First-principles data

PET-OMat-S (machine-learned potential) predicts that SnGeSe2 in P2_1/m (Pm order with 0% unlike pairs) (remark: doubtful: it includes the strain energy of another functional's geometry) has an energy relative to the Pmc21 ordering of 6.584 meV atom⁻¹. SevenNet-0 (machine-learned potential) gives MgZnO2 in Cm an energy relative to the Pmc21 ordering of -2.576 meV atom⁻¹.